Within LAK on r2SCAN geometries, a Zn atom (bonded to 4 O; 2.98 Å from the defect) at an O vacancy holding one H (charge +1; as H on metal; the missing O was bonded to 1 Ga and 2 Zn; nearest metals Ga at 1.9 Å, Zn at 2.1 Å, Zn at 2.2 Å, Zn at 3.0 Å and Ga at 3.0 Å) in low-density amorphous structure of InGaZnO4 at 5.24 grams per cubic centimetre (remark: such values missed their lab check; a learned potential made the glass; includes a lasting rearrangement of the glass) is found to have a zinc-67 quadrupolar coupling C_Q of -14.2 MHz.